the reaction PF2* → PF* + F* on Ir(111) by rev-vdW-DF2 (remark: not checked against measurements) → ΔE_rxn (species adsorbed separately) 0.57 eV
loss of Cl from Al(N(CH3)2)3Cl* to form Al(N(CH3)2)3* + Cl* on the Al-terminated (110) facet of γ-phase TiAl by rev-vdW-DF2 (remark: this method puts whole depositions too far uphill) → ΔE_rxn (species adsorbed separately) 0.12 eV
reaction Mo(cyclo[CCHCHCHCH])(Cp)* → Mo(Cp)* + cyclo[CCHCHCHCH]* on Mo(110) by rev-vdW-DF2 (remark: this method puts whole depositions too far uphill) → ΔE_rxn (species adsorbed separately) 0.20 eV
CH3CHOH(a) → CH2CHOH(a) + H(a) on the W(110) facet by r2SCAN+rVV10//rev-vdW-DF2 (remark: not checked against measurements) → ΔE_rxn (species adsorbed separately) -0.84 eV
Al(CH3)3Cl* + RhCl2* → Al(CH3)2Cl* + Rh(CH3)Cl2* on Rh(111) by rev-vdW-DF2 (remark: this method puts whole depositions too far uphill; a pose with a barely broken bond is lower) → ΔE_rxn (species adsorbed separately) -1.09 eV
Si(100)-(2×1), with one H on each dimer atom, etch step (*Si)SiF3 → *SiF + SiF2(g) (SiF2 leaving; once the site has reacted with 2 HF), 1.18 nm² cell by rev-vdW-DF2//r2SCAN+rVV10 (remark: not checked against measurements) → reaction energy to the adsorbed products, before desorption 1.52 eV
CCHCHCHC(a) → CCHCCHC(a) + H(a) on the Ru(0001) facet by RPBE//rev-vdW-DF2 (remark: not checked against measurements) → ΔE_rxn (species adsorbed separately) 0.69 eV
reaction Co(iPr-amd)* + H* → Co* + HiPr-amd* on Al/Co-terminated CoAl(110), HiPr-amd: N,N'-diisopropylacetamidine, iPr-amd: N,N'-diisopropylacetamidinate by rev-vdW-DF2 (remark: this method puts whole depositions too far uphill; the program warned about an electronic state) → ΔE_rxn (species adsorbed separately) 0.64 eV
bare Cu(111), reaction HfCp(NMe2)3 → C11H22HfN3* + H* (by C-H scission; HfCp(NMe2)3 = (cyclopentadienyl)tris(dimethylamido)hafnium) at a full inhibitor layer of aniline (bound by aniline → C6H6N* + ½ H2; 5.4 per nm²), less one molecule per cell,, 1.48 nm² cell by rev-vdW-DF2//r2SCAN+rVV10 (remark: not checked against measurements; a product has no bond to the surface, and might desorb) → reaction energy to the adsorbed products, relative to the separated reactants 0.31 eV
surface decomposition of SiHBr* to SiBr* + H* on the Si termination of Mo3Si(110) by r2SCAN+rVV10//rev-vdW-DF2 (remark: not checked against measurements) → ΔE_rxn (species adsorbed separately) 0.18 eV
amorphous Si3N4 surface with 4.3 NH2 nm⁻² and 4.3 NH nm⁻², reaction MoCl5 → MoCl5* (in which the surface's Si-N bond parts), 1.16 nm² cell by optB88-vdW//r2SCAN+rVV10 (remark: not checked against measurements; its edge-sharing tetrahedra may be unusually reactive; one patch of a glass that a learned potential made; the slab has a lower form) → reaction energy to the adsorbed products, relative to the separated reactants -1.64 eV
the reaction CCCC* → 2 C2* on Co/Si-terminated CoSi(100) by RPBE//rev-vdW-DF2 (remark: not checked against measurements) → ΔE_rxn (species adsorbed separately) -0.04 eV
Si0.5Ge0.5(100)-(2×1) slab with every dimer atom bonded to a single F, etch step F(g) → F (on the site's own Si), with the surface's Ge-Si (the named bond) parted (the first reaction of F• near the Si-Ge back bond of (*Ge)2SiF2; once the site has reacted with 1 F2), at a site where one Si atom starts bonded to F at 1.58, F at 1.59, Ge at 2.37, Ge at 2.37 Å, 1.22 nm² cell by rev-vdW-DF2//r2SCAN+rVV10 (remark: not checked against measurements; a structure isn't fully relaxed; its electronic state is in doubt; one random arrangement of the alloy) → reaction energy ΔE_r from the isolated reactants to the product -4.45 eV
reaction Cu(CH3)* + H* → Cu* + CH4* on Al-terminated θ-CuAl2(001) by RPBE//rev-vdW-DF2 (remark: this method puts whole depositions too far uphill; the surface itself rearranges) → ΔE_rxn (species adsorbed separately) -0.39 eV
amorphous SiO2 surface bearing 4.1 OH groups per nm², reaction O-H* + (O)2HfCl2* → (O)3HfCl* + HCl (later ligand exchange; following O-H* + HfCl4 → O-HfCl3* + HCl and then O-H* + O-HfCl3* → (O)2HfCl2* + HCl; the grafted Hf is bonded to two O and one OH of the surface), 1.45 nm² cell by ωB97M-V//r2SCAN+rVV10 (remark: not checked against measurements; one patch of a glass that a learned potential made) → reaction energy with products at infinite separation 1.27 eV, reaction energy to the adsorbed products, before desorption 0.73 eV, energy required to desorb the gaseous product 0.54 eV
the reaction CH3CNCH* → CH2CNCH* + H* on Al/Ir-terminated IrAl(110) by r2SCAN+rVV10//rev-vdW-DF2 (remark: not checked against measurements) → ΔE_rxn (species adsorbed separately) 0.17 eV
otherwise clean In0.25Ga0.75N(10-10) surface, reaction CH3* + H* → CH4(g) (recombinative desorption) at two bonded surface atoms (Ga-CH3 and N-H), 1.39 nm² cell by ωB97M-V//r2SCAN+rVV10 (remark: not checked against measurements; one random arrangement of the alloy) → reaction energy with products at infinite separation 1.68 eV, reaction energy to the adsorbed products, before desorption 1.39 eV, energy required to desorb the gaseous product 0.29 eV
the reaction CH3NH* → CH3N* + H* on Si-terminated ZrSi2(021) (axes c < a < b) by r2SCAN+rVV10//rev-vdW-DF2 (remark: not checked against measurements) → ΔE_rxn (species adsorbed separately) -0.05 eV
SiBr2CH3(ads) → CH3(ads) + SiBr2(ads) on Si-terminated t-MoSi2(112) by r2SCAN+rVV10//rev-vdW-DF2 (remark: not checked against measurements) → ΔE_rxn (species adsorbed separately) -0.22 eV
amorphous Ta2O5 with 4.7 OH per nm², reaction [C4H9S]* + Ru(EtCp)2 → EtCp* + [C4H9S]Ru(EtCp) (Ru(EtCp)2 = bis(ethylcyclopentadienyl)ruthenium) at a full inhibitor layer of butanethiol (bound by BuSH + OH* → C4H9S* + H2O; 3.1 per nm²), 1.27 nm² cell by ωB97M-V//r2SCAN+rVV10 (remark: not checked against measurements; one patch of a glass that a learned potential made; the separated products may be too high; the slab has a lower form) → net reaction energy with reactants and products at infinite separation 1.65 eV
hydroxylated m-ZrO2(-111), bridging OH coverage 4.5 nm⁻², reaction [C2H3O2]* + Ru(tmm)(CO)3 → [C2H3O2]Ru(tmm)(CO)2* + CO (Ru(tmm)(CO)3 = tricarbonyl(trimethylenemethane)ruthenium) at a full inhibitor layer of acetic acid (bound by AcOH + OH* → C2H3O2* + H2O; 4.5 per nm²), less one molecule per cell,, 1.33 nm² cell by rev-vdW-DF2//r2SCAN+rVV10 (remark: not checked against measurements) → reaction energy to the adsorbed products, relative to the separated reactants 0.55 eV, net reaction energy with reactants and products at infinite separation 1.10 eV
a-Al2O3 with an OH site density of 7.2 sites/nm², reaction Ru(tmm)(CO)3 → Ru(tmm)(CO)2* + CO (Ru(tmm)(CO)3 = tricarbonyl(trimethylenemethane)ruthenium) at a full inhibitor layer of ethanol (bound by EtOH + OH* → C2H5O* + H2O; 5.4 per nm²), less one molecule per cell,, 1.11 nm² cell by rev-vdW-DF2//r2SCAN+rVV10 (remark: not checked against measurements; a product has no bond to the surface, and might desorb; one patch of a glass that a learned potential made; the slab has a lower form) → reaction energy to the adsorbed products, relative to the separated reactants 2.02 eV, net reaction energy with reactants and products at infinite separation 2.03 eV
the reaction CHCHC(CHC)CHC* → CCHC(CHC)CHC* + H* on Co(0001) by r2SCAN+rVV10//rev-vdW-DF2 (remark: not checked against measurements; its magnetic state may differ from rev-vdW-DF2's) → ΔE_rxn (species adsorbed separately) 0.19 eV
amorphous Zn2SiO4, reaction Si-O + HF → Si-F + H-O of one molecule with one Si-O bond, mean over 3 typical bonds by PBE0-D3(BJ) on r2SCAN+rVV10 geometries (remark: the same calculation in r2SCAN+rVV10 missed its lab check on reaction energies; a learned potential made the glass; the search is unsure in glasses with a metal; many such bonds gave no path; at some sites the attacked bond doesn't fully break) → reaction energy relative to the gas-phase molecule and the pristine glass (negative = exothermic) -0.14 eV
amorphous HfO2 with 6.7 OH per nm², reaction [C6H13S]* + Hf(NMe2)4 → NMe2* + [C6H13S]Hf(NMe2)3 (Hf(NMe2)4 = tetrakis(dimethylamido)hafnium) at a full inhibitor layer of hexanethiol (bound by HexSH + OH* → C6H13S* + H2O; 4.2 per nm²), less one molecule per cell,, 1.19 nm² cell by ωB97M-V//r2SCAN+rVV10 (remark: not checked against measurements; one patch of a glass that a learned potential made; the separated products may be too high) → net reaction energy with reactants and products at infinite separation 0.11 eV
CH3CH(CH3)NH2* → CH3CH(CH3)NH* + H* on Ni/Si-terminated NiSi(111) by rev-vdW-DF2 (remark: not checked against measurements) → ΔE_rxn (species adsorbed separately) -0.36 eV
CH3NH2* → CH2NH2* + H* on N/Ti-terminated TiN(100) by r2SCAN+rVV10//rev-vdW-DF2 (remark: not checked against measurements) → ΔE_rxn (species adsorbed separately) 0.87 eV